Crystal	System	Theory	Remark	E$_{B}$(Cl 2p3/2) (adsorbate-free surface E$_{vac}$ = 0, calibrated to one experimental line) [eV]
GaN(10-10), with one NH2 on each top Ga and one H on each top N	Cl atom (bonded to Mo; Cl-Mo 2.56 Å) of intact adsorbed MoO2Cl2, coverage 1.01 per nm²	r2SCAN ΔSCF on r2SCAN+rVV10 geometries	its lab check passed, but had no case like this	202.09